Formula & Symmetry & Case & Method & Remark & Result \\
\hline
Y₈Ge₅Sn & I4̄, tetragonal & Sb_Ge (site 1 of 2), 1 in 10 & r2SCAN & - & cell parameter a 8.991 Å; cell length c 8.894 Å; average of the 8 shortest interatomic distances from the doping site 3.163 Å; change in average atomic volume 1.039 % \\
V13Pd3 & Amm2 & - & r2SCAN & - & cell parameter a 6.028 Å; b 8.521 Å; cell length c 8.391 Å \\
CuC₂N₃ & Cmcm, orthorhombic & Pd_Cu, 1 in 6 & r2SCAN+D3(BJ) & - & cell parameter a 3.336 Å; b 5.758 Å; cell length c 15.70 Å; average of the 2 shortest interatomic distances from the doping site 1.951 Å; change in average atomic volume -0.891 % \\
Sb₂Se₃ & P2₁/m, monoclinic & As_Se (site 3 of 3), 1 in 24 & r2SCAN & doubtful: the cells may differ in a second way, such as a distortion that only some of them made, so their differences needn't come from the stated change & cell parameter a 6.723 Å; b 4.036 Å; cell length c 11.26 Å; average of the 5 shortest interatomic distances from the doping site 2.923 Å; change in average atomic volume 1.563 % \\
MoCr₄Pt & F4̄3m, cubic & - & r2SCAN & - & cell parameter a 6.715 Å \\
FrLiZnPo₂ & I4̄m2, tetragonal & - & HSE06 & - & cell parameter a 4.635 Å; cell length c 16.27 Å; ρ_calc 6.778 g/cm^3; average nearest-neighbor distance 3.083 Å; min. internuclear distance 2.833 Å \\
Ti₃Ta₄SiC₄ & P3m1, trigonal & Mo_Ta (site 1 of 4), 1 in 16 & r2SCAN & - & cell parameter a 3.080 Å; cell length c 18.72 Å; average of the 12 shortest interatomic distances from the doping site 3.029 Å; change in average atomic volume -0.445 % \\
Te₂As₂S & - & Sb_Te (site 1 of 2) in a sheet, 1 in 12 & PBEsol & - & cell parameter a 5.672 Å; b 6.768 Å; thickness between the outermost atoms 5.853 Å; average of the 2 shortest interatomic distances from the doping site 2.744 Å; relative change in area per atom -1.545 % \\
Ba2SrPd & Immm & Cd substituting for Pd, 20% Cd & r2SCAN & - & cell parameter a 4.717 Å; b 6.244 Å; cell length c 13.79 Å; average of the 6 shortest interatomic distances from the doping site 3.346 Å; change in average atomic volume 3.670 % \\
Hg & P6₃/mmc, hexagonal & - & r2SCAN & doubtful & cell parameter a 3.418 Å \\
ZnGa₄Al₅ & P1̄, triclinic & - & PBEsol & - & cell parameter a 2.879 Å; b 2.886 Å; cell length c 19.75 Å \\
Zr₃Pd₃Zn₂Al & Cm, monoclinic & Ga_Zn, 1 in 12 & r2SCAN & - & cell parameter a 7.123 Å; b 12.55 Å; cell length c 3.503 Å; average of the 4 shortest interatomic distances from the doping site 2.625 Å; change in average atomic volume 0.079 % \\